Computed values

Crystal & Symmetry & System & Theory & Remark & Result \\
\hline
c-BP & - & point defect Bi$_\text{B}$ & DFT-r2SCAN & - & Q$_{Bader}$(Bi), q = +2 0.71 e; Q$_{Bader}$(Bi), q = +1 0.69 e; Q$_{Bader}$(Bi), q = 0 0.72 e \\
TiN(111), with a full layer of NH in the places of the next N & - & C atom (in C6H18N3Ti; bonded to 3 H and C; one of 2 alike) of the adsorbed product of the step N-Ti(NEtMe)3* + NH3 → N-Ti(NH2)(NEtMe)2* + HNEtMe (earlier: Ti(NEtMe)4 binds at N-H and loses NEtMe as HNEtMe), coverage 1.08 per nm² & r²SCAN on r²SCAN+rVV10 geometries & an idealized termination; the product may have lower forms; the hole is probably overscreened in this small cell; a charge-transfer final state, so the main line may lie higher & Bader charge on C in the core-hole state, including the charge of the hole -1.15 e; increase in the adsorbate's Bader electron population with the core hole (an overestimate of the charge transfer) 0.65 \\
Si(100)-(2×1), with one OH and one H on each dimer, and every OH on the same side of the row & - & F atom (in a molecule with no bond to the surface; bonded to H; accepting an H bond from O, donating an H bond to O) of intact adsorbed HF, coverage 0.85 per nm² & HSE06 ΔSCF on r²SCAN+rVV10 geometries & the surface is metastable, as it has a lower form & F 1s binding energy (referenced to the vacuum level of the adsorbate-free surface, calibrated to one measured line) 690.87 eV \\
HfZrO$_{4}$ & Pc, monoclinic & F$_\text{O}$-N$_\text{O}$ complex, polar orthorhombic phase, Hf and Zr in alternate (001) planes, charge +1, spin 1/2, on the O site with 1 Hf and 2 Zr at a mean 2.11 Å and the O site with 2 Hf and 1 Zr at a mean 2.11 Å, about C1 symmetry, nucleus: Zr with 6 O at 2.03 to 2.30 Å and 1 N at 2.22 Å, 2.22 Å from the atom with the most spin & DFT-HSE06 & this charge is never the stable one; the isotropic part lacks core polarization & Zr-91 spin-dipolar hyperfine constant A$_{dip}$ (A∥ = A$_{iso}$ + 2A_dip) -0.60 MHz \\
m-HfO$_{2}$ & - & point defect Li$_\text{i}$, q = +1 & HSE06 (partly with r²SCAN force constants) + T-matrix & not checked against measurements; the defect's scattering is probably a little low; a charged defect's resonance can depend on the cell's size; the host's anharmonic force constants fit less well than usual; rough, as an atom is too loosely held to be harmonic & lowest-lying phonon scattering resonance frequency, phase-shift derived, sharp or broad 8.1 THz \\
O-atom transfer Ir(CH$_{2}$CHCH$_{2}$)(CO)$_{3}$(g) + N$_{2}$O(g) → IrO(CH$_{2}$CHCH$_{2}$)(CO)$_{3}$(g) + N$_{2}$(g) & - & - & ωB97X-D3(BJ) & - & molar entropy of the transition structure for elementary step 2 of 2 on the singlet PES relative to the separated reactants (298 K, 1 bar) -102.1 J/(mol K); zero-point part of the activation enthalpy with respect to the separated reactants in step 2 of the 2-step singlet mechanism -8.3 kJ mol⁻¹ \\
MFM capacitor at V = 0 (film: Pca21 HfO$_{2}$ (001), both electrodes: VN (111) with N termination) & - & 8-cation-layer film, NaCl-type VN coherently strained to it, single domain, atomically abrupt interfaces, cubic fluorite as the polarization reference & LDA on r²SCAN+rVV10 geometries & the same calculation in HSE06 missed its lab check; an electrode reconstructed & Φ$_{p}$ (P pointing toward the interface) 0.49 eV \\
monoclinic Ga$_{2}$O$_{3}$ & - & In$_\text{Ga}$-Si$_\text{Ga}$ complex, charge +1, at a 6-fold site of Ga and a 4-fold site of Ga, C1 symmetry, atom: the defect's Si, with 4 O as neighbours & DFT-r2SCAN & - & highest local vibrational mode (LVM) frequency with only this atom allowed to move 659 cm^-1; single-atom vibrational frequency along the axis of intermediate stiffness with all other atoms frozen 648 cm^-1; lowest principal Einstein frequency of the atom with the rest of the lattice held fixed 600 cm^-1 \\
zincblende GaAs & - & Ga$_\text{As}$-Te$_\text{As}$ complex, charge -1, atom: Ga with 4 Ga at 2.35 to 2.36 Å, part of the defect & PBEsol ΔSCF on r²SCAN geometries & such values missed their lab check, which had only other elements; one k-point can split like atoms by about 0.3 eV & Ga 2p core-level shift (CLS) referenced to the ideal bulk crystal -1.74 eV \\
Ni$_{2}$Al$_{3}$ & P$\bar{3}$m1, trigonal & Be diffusing by the vacancy mechanism, occupying the Al lattice site, associated with a missing Al atom & RPBE on r²SCAN geometries & not checked against measurements; an upper bound; activation energies built on it missed their lab check & in-plane migration barrier, (001) plane 0.92 eV; E$_{m}$ (3D), upper bound 1.02 eV; peak energy of the highest impurity–vacancy exchange step, measured from the most strongly bound impurity–vacancy pair 0.92 eV \\
Ni(CO)4 adsorbed on Ni/Si-terminated NiSi(111) precovered with 2.6 N(CH3)2 per nm² & - & 1.16 nm² cell & r²SCAN+rVV10//rev-vdW-DF2 & the same calculation in rev-vdW-DF2 missed its lab check on clean surfaces & adsorbate binding energy (negative = attractive) -0.38 eV \\
alpha-Ge & - & N$_\text{Ge}$-Sn$_\text{Ge}$ complex, M$_{tot}$ = 1 μ_B at q = 0, M$_{tot}$ = 0 μ_B at q = -1 & DD-r²SCAN & such values missed their lab check & vertical transition energy for radiative electron capture, initial charge state 0 0.17 eV; vertical photoionization energy for hole emission from charge state 0 0.54 eV \\